Simulation summary

Task: estimate the r2SCAN+U result for the (010) surface of wolframite-type nickel(II) tungstate.
Answer: E_ad of H₂O on a metal(loid) cation -1.00 eV, E_ad of CO on a metal(loid) cation -0.56 eV and adsorption energy difference (CO minus H₂O) at a metal or metalloid cation site 0.44 eV

Task: estimate the r2SCAN+U result for the (111) surface of cubic In₃VO₆ (space group Ia3̄) (on: cation) (remark: with the H2O split).
Answer: E_ad of H₂O on a metal(loid) cation -1.15 eV and adsorption energy difference (CO minus H₂O) at a metal or metalloid cation site 0.62 eV

Task: estimate the r2SCAN result for the (121) surface of InCrO3 (space group Pnma) (remark: with the H2O split).
Answer: E_ad of H₂O on a metal(loid) cation -2.01 eV and adsorption energy difference (H₂O minus NH₃) at a metal or metalloid cation site -0.35 eV

Task: estimate the r2SCAN result for the (011̄2) surface of rhombohedral LaAgO₂ (space group R3̄m).
Answer: E_ad of H₂O on a metal(loid) cation -0.71 eV, E_ad of NH₃ on a metal(loid) cation -0.65 eV and adsorption energy difference (H₂O minus NH₃) at a metal or metalloid cation site -0.05 eV

Q: What does r2SCAN+U give for the (100) surface of tetragonal strontium nickel tungstate (Sr₂NiWO₆) (space group I4/m) (remark: with the H2O split)?
A: The E_ad of H₂O on a metal(loid) cation is -2.09 eV and the adsorption energy difference (CO minus H₂O) at a metal or metalloid cation site is 1.78 eV.

Task: estimate the r2SCAN+U result for the (010) surface of fayalite (ferrous orthosilicate) (on: cation) (remark: with the H2O split).
Answer: E_ad of H₂O on a metal(loid) cation -1.87 eV

Q: What does r2SCAN+U give for the (010) surface of gamma-Fe₂WO₆?
A: The E_ad of H₂O on a metal(loid) cation is -1.07 eV, the E_ad of CO on a metal(loid) cation is -0.42 eV and the adsorption energy difference (CO minus H₂O) at a metal or metalloid cation site is 0.65 eV.

Q: What does r2SCAN give for the (0001) surface of rhombohedral Sc₆IrO₁₂ (space group R3̄)?
A: The E_ad of H₂O on a metal(loid) cation is -0.83 eV, the E_ad of NH₃ on a metal(loid) cation is -0.85 eV and the adsorption energy difference (H₂O minus NH₃) at a metal or metalloid cation site is 0.02 eV.

Task: estimate the r2SCAN result for the (110) surface of Ti3Sn2O10 (space group P-421m) (on: cation) (remark: with the H2O split).
Answer: E_ad of H₂O on a metal(loid) cation -2.13 eV and adsorption energy difference (H₂O minus NH₃) at a metal or metalloid cation site -0.23 eV

Task: estimate the r2SCAN+U result for the (101̄) surface of monoclinic Ca₂MnTaO₆ (space group P2₁/m).
Answer: E_ad of H₂O on a metal(loid) cation -0.94 eV

Q: What does r2SCAN+U give for the (001) surface of orthorhombic manganese(II) tellurite (MnTeO₃) (space group Pnma)?
A: The E_ad of H₂O on a metal(loid) cation is -0.61 eV, the E_ad of CO on a metal(loid) cation is -0.20 eV and the adsorption energy difference (CO minus H₂O) at a metal or metalloid cation site is 0.41 eV.

Q: What does r2SCAN give for the (111) surface of cubic Ba₂InOsO₆ (space group Fm3̄m)?
A: The E_ad of H₂O on a metal(loid) cation is -0.69 eV, the E_ad of CO on a metal(loid) cation is -0.23 eV and the adsorption energy difference (CO minus H₂O) at a metal or metalloid cation site is 0.46 eV.